Calculated properties

At the LDA level, a freestanding sheet of monoclinic BiSbTe₃ in P2/m, No. 10 (2 layers thick) (remark: doubtful: differences from other cells or methods may come from unequal k-meshes, smearings or other settings) shows an energy of cleavage of 0.4 J/m².

At the HSE06@PBE level, Mg2SnSiN4 in I-4 shows a theoretical minimum direct band gap of 3.687 eV.

According to r²SCAN, monoclinic Na₃Li₂ReO₆ in C2, No. 5 has a V/N of 11 Å3/atom.

At the PBEsol level, the point defect Al_{Pb} (next to 3 S and 3 Se) in monoclinic Pb₅S₂Se₃ in C2/m, No. 12 (sublattice concentration 1/15) (remark: doubtful: it includes the strain energy of another functional's geometry) shows an energy of substitution of 0.2 eV.

According to PBE, the (010) surface of HfNiGeSi in P21/m (7.3 Å film) (remark: doubtful: it includes the strain energy of another functional's geometry) has a surface energy of 1.6 J/m².

At the r²SCAN level, the (100) surface of MgMnGe in P4/nmm (9.7 Å film) shows a DOS within ~0.2 eV of E_F of 0.438 states/eV per atom, a near-E_F spin polarization of -9.37 % and a maximum local spin moment of 3.657 μ_B.

According to PBE, a slab model of the (110) surface of ScAg (around 10 angstroms thick, outermost scandium swapped out for lanthanum) has a theoretical E_gap of 0.0 eV.

According to optB86b-vdW, a slab model of the (001) surface of Mo₂Fe (slab thickness ca. 13 Å, Miller indices {110} in the underlying cubic lattice, W substitution at the outermost Mo positions) has a DOS within ~0.2 eV of E_F of 0.902 states/eV per atom, a near-E_F spin polarization of 3.36 % and a maximum local spin moment of 2.071 μ_B.

At the PBEsol level, the (11-20) surface of WC-type zirconium monosulfide (slab thickness = 6.9 Å) (remark: doubtful: it includes the strain energy of another functional's geometry) shows a surface energy of 1.9 J/m².

At the GLLB-SC level, HfTiO4 in P2/c shows a theoretical minimum direct band gap of 5.221 eV.

According to LDA, monoclinic Nb₂As₃P in C2/m, No. 12 has a theoretical E_gap of 0.0 eV.

At the PBE+D3(BJ) level, a freestanding sheet of hexagonal MoSTe in P6₃mc, No. 186 (2 layers thick) shows an energy of cleavage of 0.8 J/m².

At the rVV10 level, a freestanding sheet of BiI3-type ferric chloride (1 monolayer) (remark: not the ground state) shows a CBM depth below vacuum of 6.9 eV.

At the PBE level, Hf substituting for W in WMoN2 in P-3m1 (1 in 9) (remark: doubtful: it includes the strain energy of another functional's geometry) shows an energy of substitution of -2.5 eV.

According to PBE, the (10-10) surface of trigonal Ta₂NbC₃ in P-3m1, No. 164 (slab thickness = 11.0 Å) has an average nearest-neighbour interatomic distance of 2.126 Å, a height difference between the highest and lowest nuclei in the film of 9.746 Å and a smallest interatomic separation of 2.020 Å.

According to r2SCAN+rVV10, a freestanding sheet of β-zirconium nitride chloride (2 layers thick) has an ionization energy of 6.9 eV.

According to MACE-MPA-0+D3(BJ) (machine-learned potential), RbZnCl3 in P63/mmc has a V/N of 26 Å3/atom.

According to PBEsol, the neutral point defect Bᵢ in C15 yttrium dialuminide (Y-rich case, periodic cell with 24 atoms) has a ΔE_f of 1.8 eV.

At the PBEsol level, the (10-10) surface of hexagonal Hf₃Sb₂S₃ in P-62m, No. 189 (slab thickness = 12.5 Å) shows an average nearest-neighbour interatomic distance of 2.522 Å, a height difference between the highest and lowest nuclei in the film of 10.96 Å and a smallest interatomic separation of 2.282 Å.

At the PBE level, the (10-10) surface of hexagonal silicon carbide (SiC) in P6₃/mmc, No. 194 (slab thickness = 7.4 Å) shows a theoretical E_gap of 0.0 eV. In the lab, bulk SiC (phase not stated) shows a band gap of 2.86 eV (298 K, one of two polymorphs).

According to PBE, the (010) surface of orthorhombic NbW₄ in Fmmm, No. 69 (slab thickness = 9.0 Å) has a DOS within ~0.2 eV of E_F of 0.696 states/eV per atom.

At the HSEsol level, the (100) surface of CaHfO2Te in I4mm (3.8 Å film) shows an ionization energy of 4.9 eV.

According to PBE+D3(BJ), trigonal Ga₃AlN₃As in P3m1, No. 156 has a DOS within ~0.4 eV of E_F of 0.140 states/eV per atom.

According to PBEsol, the (010) surface of YZrPt2 in Amm2 (7.0 Å film) has a workfunction of 3.6 eV.